Computed values

Cs2HgBr2F2 (space group #139)
functional: r²SCAN+rVV10 shifted to the HSE06 gap
n(E ⊥ c) at 589 nm: 1.75
nc(589 nm): 1.93

C8H20Br4N2Pb (space group P21/c)
functional: r²SCAN shifted to the HSE06 gap+SOC
refractive index at 589 nm nearly parallel to a*: 1.90
RI at 589 nm (along b): 2.05
refractive index at 3° from [001] at a wavelength of 589 nm: 2.05

PbCo2(AsO4)2 (space group #148)
functional: r²SCAN+U shifted to the HSE06 gap
n(E ⊥ c) at 589 nm: 2.08
nc(589 nm): 2.05

CaHAsO4·H2O (space group Pbcn)
functional: r²SCAN+rVV10 shifted to the HSE06 gap
a-axis refractive index at 589 nm: 1.63
RI at 589 nm (along b): 1.67
nc(589 nm): 1.65
measured: refractive index = 1.602 (haidingerite, at 589 nm, single value)

tungsten dinitride (space group #181)
functional: r²SCAN shifted to the HSE06 gap
n(E ⊥ c) at 589 nm: 3.76
nc(589 nm): 4.01

CmSI (space group R-3m)
functional: r²SCAN+rVV10 shifted to the HSE06 gap
n(E ⊥ c) at 589 nm: 2.42
nc(589 nm): 2.36

Rb2Ag2US4 (space group #12)
functional: r²SCAN+rVV10 shifted to the HSE06 gap
refractive index at 589 nm for light polarized nearly perpendicular to the ab plane: 2.21
refractive index at 589 nm for light polarized at 7° to a: 2.43
RI at 589 nm (along b): 2.46

CsBiBe2Br8 (space group R-3)
functional: r²SCAN shifted to the HSE06 gap+SOC
n(E ⊥ c) at 589 nm: 2.22
nc(589 nm): 2.27

BaAgTeBr (space group #129)
functional: r²SCAN+rVV10 shifted to the HSE06 gap
n(E ⊥ c) at 589 nm: 2.84
nc(589 nm): 2.60

NaCrF4 (space group #14)
functional: r²SCAN+U shifted to the HSE06 gap
refractive index at 7° from [001] at a wavelength of 589 nm: 1.47
RI at 589 nm (along b): 1.48
refractive index at 589 nm nearly parallel to a*: 1.52

Ba3Hf2TiO9 (space group P-3m1)
functional: r²SCAN shifted to the HSE06 gap
n(E ⊥ c) at 589 nm: 2.15
nc(589 nm): 2.14

Li2NpPuN4 (space group #119)
functional: r²SCAN shifted to the HSE06 gap
n(E ⊥ c) at 589 nm: 3.86
nc(589 nm): 3.22

YGaTe3 (space group #40)
functional: r²SCAN+rVV10 shifted to the HSE06 gap
a-axis refractive index at 589 nm: 3.51
RI at 589 nm (along b): 3.07
nc(589 nm): 3.45

C8H8Br2O (space group #4)
functional: r²SCAN+rVV10 shifted to the HSE06 gap
RI at 589 nm (along b): 1.77
refractive index at 589 nm for light polarized at 41° to a: 1.84
refractive index at 37° from [001] at a wavelength of 589 nm: 1.96

AsSeCl (space group P3m1)
functional: r²SCAN+rVV10 shifted to the HSE06 gap
n(E ⊥ c) at 589 nm: 4.09
nc(589 nm): 3.34

CsNdNb2O7 (space group #123)
functional: r²SCAN shifted to the HSE06 gap
n(E ⊥ c) at 589 nm: 2.07
nc(589 nm): 2.11

C3H4EuN4O3 (space group #14)
functional: r²SCAN+rVV10 shifted to the HSE06 gap
RI at 589 nm (along b): 1.61
refractive index at 589 nm nearly parallel to a*: 1.63
refractive index at 3° from [001] at a wavelength of 589 nm: 1.85

Rb3Pr2TbS6 (space group #12)
functional: r²SCAN+rVV10 shifted to the HSE06 gap
RI (λ = 589 nm, ⊥ ab plane): 2.18
RI at 589 nm (along b): 2.31
a-axis refractive index at 589 nm: 2.31

BaY2GeN4 (space group Cmcm)
functional: r²SCAN shifted to the HSE06 gap
a-axis refractive index at 589 nm: 2.66
RI at 589 nm (along b): 2.67
nc(589 nm): 2.56

C18H20 (space group #14)
functional: r²SCAN+rVV10 shifted to the HSE06 gap
refractive index at 24° from [001] at a wavelength of 589 nm: 1.75
RI at 589 nm (along b): 1.75
refractive index at 589 nm for light polarized at 50° to a: 1.89

Sr5Ru2N7 (space group P-1)
functional: r²SCAN shifted to the HSE06 gap
refractive index at 39° from [001] at a wavelength of 589 nm: 2.37
refractive index at 589 nm for light polarized at 36° to b: 2.64
refractive index at 589 nm for light polarized at 45° to a: 3.18

copper silver selenide (space group #63)
functional: r²SCAN shifted to the HSE06 gap
a-axis refractive index at 589 nm: 3.62
RI at 589 nm (along b): 3.23
nc(589 nm): 3.19

C10H12S3 (space group #12)
functional: r²SCAN+rVV10 shifted to the HSE06 gap
refractive index at 53° from [001] at a wavelength of 589 nm: 1.68
refractive index at 589 nm for light polarized at 18° to a: 2.10
RI at 589 nm (along b): 3.12

Rb2BaCr2O8 (space group #166)
functional: r²SCAN shifted to the HSE06 gap
n(E ⊥ c) at 589 nm: 1.98
nc(589 nm): 1.97